Formula, Symmetry, System, Theory, Remark, Result, observed
cubic SrPbRuFeO6, F-43m, -, MACE-MPA-0 (machine-learned potential), doubtful: the cell and its end members may not have kept one structure, mixing energy relative to Sr2RuFeO6 and Pb2RuFeO6 in the Fm-3m structure 14.17 meV/atom, -
tetragonal SrZnPF, P4/nmm, "(100) face, 8.1 Å thick layer", PBE0@PBE, -, electron affinity (EA) 2.04 eV, -
NbSeTe, Cm, -, PBE, -, DOS within ~0.4 eV of E_F 0.418 states/eV per atom, -
rhombohedral ordered Na0.5Li0.5Ta0.5Nb0.5S3, R3, -, PBEsol, doubtful, effective mass of electrons 0.49 m₀, -
C15 HfFe2, Fd-3m, "neutral V_{Fe} center, 24-atom simulation cell", PBE, -, average outward displacement of the defect's nearest neighbors -0.029 Å; maximum atomic displacement in the host lattice 0.031 Å, -
4H-tin(IV) sulfide, -, -, PBE+D3(BJ), -, lattice constant a 3.666 Å; lattice constant c 11.64 Å; density ρ 4.481 g/cc; avg. NN distance r_NN 2.582 Å; mean interlayer distance 5.820 Å, "a = 3.65, c = 11.8 Å (berndtite-4H); SnS2 (α): density = 4.5 g/cm³"
tetragonal LuBiV2O8, I-4, -, PBE, doubtful: it includes the strain energy of another functional's geometry, mixing energy relative to BiVO4 and LuVO4 in the I41/a structure 6.635 meV/atom, -
orthorhombic GaAl2Sb3, Imm2, "(010) face, 13.2 Å thick layer", PBE, -, calculated smallest direct gap 0.983 eV, -
monoclinic Hf2ZrS6, C2/m, "sheet, 1 layer thick", PBE+D3(BJ), -, ionization energy 6.36 eV, -
tetragonal ordered Sc0.6In0.2Al0.2N, I4mm, "(110) face, 8.9 Å thick layer", SevenNet-l3i5 (machine-learned potential), -, E_surf 0.77 J/m2, -
tetragonal zirconium oxide, -, "(100) face, 9.1 Å thick layer", MACE-MPA-0 (machine-learned potential), -, E_surf 1.26 J/m2, "ZrO2 (tetragonal, P42/nmc): mean surface energy = 0.9 J/m² (powder, nanostructure, surface enthalpy, nanocrystalline, area from XRD crystallite size, oxide melt solution calorimetry)"
trigonal ordered In0.5Ga0.25Al0.25N, P3m1, "(11-20) face, 8.4 Å thick layer", HSE06@PBE, -, electron affinity (EA) 4.47 eV, -
monoclinic CuGaW2O8, P2, "N_{O} center (site 3 of 4), 6.25% N doping", PBEsol, -, calculated maximum gap around the Fermi energy 0.966 eV; calculated energy of the lowest unoccupied state relative to the highest occupied state 0.000 eV, -
Hf2TiSnO8, Immm, "neutral Ti-on-Hf antisite, 24-atom cell", PBE, -, calculated maximum gap around the Fermi energy 1.827 eV; calculated energy of the lowest unoccupied state relative to the highest occupied state 1.827 eV, -
CuAu-type NiPt, -, "(110) face, 3.8 Å thick layer", LDA, doubtful: it includes the strain energy of another functional's geometry, E_surf 2.66 J/m2, -
rhombohedral bismuth trisulfide, R-3m, "sheet, 1 layer thick", HSE06@PBE, -, electron affinity (EA) 5.07 eV, -
monoclinic HfTeS2, P21/m, "sheet, 2 monolayers", LDA, -, calculated band gap 0.00 eV, -
NbMoSe4, P-6m2, "neutral Nb interstitial, 24-atom cell", PBE+D3(BJ), doubtful, DOS within ~0.4 eV of E_F 0.308 states/eV per atom, -
AlCl3, -, "neutral Al-on-Cl antisite in a sheet, 32-atom cell", HSE06@PBE, -, calculated energy of the lowest unoccupied state relative to the highest occupied state 2.576 eV, -
rhombohedral ordered Sn0.25Si0.75, R3m, "(11-20) face, slab thickness 8.1 Å, H-passivated", HSE06@PBE, -, ionization energy 5.01 eV, -
trigonal NbMoS3Se, P3m1, "Cl_{Se} center, 1 in every 4 substituted", PBE+D3(BJ), -, DOS within ~0.4 eV of E_F 0.283 states/eV per atom, -
trigonal Mg3Zn2CdS3Se3, P31m, -, PBE+D3(BJ), -, formation energy from the elements -1.04 eV per atom, -
Zn2SSe, R3m, "neutral S-on-Se antisite, 28-atom cell", HSE06@PBE, -, calculated maximum gap around the Fermi energy 2.671 eV; calculated energy of the lowest unoccupied state relative to the highest occupied state 2.671 eV, -
hexagonal ordered InGa0.5Al0.5O3, P-6m2, "neutral V_{In} center, relative to the pure elements, supercell of 30 atoms", PBEsol, -, E_form 8.91 eV, -